First-principles data

## NiAs-type BaO (space group P6₃/mmc, hexagonal)
DFT-PBEsol results
theoretical Eg: 2.4 eV
lab value: BaO (rocksalt, Fm-3m): band gap = 4.0 eV

## rhombohedral perovskite CuLaO₃, uniaxially strained by +2.4% along [112̄0], zero transverse strain
OFR2 results
theoretical Eg: 0.0 eV

## cubic YLaCd₄ (space group F4̄3m, cubic)
r2SCAN+SOC results
theoretical Eg: 0.0 eV

## trigonal Zn₃Cd₂BeTe₆ (space group P3m1, trigonal)
DFT-HSE06 results
theoretical Eg: 1.8 eV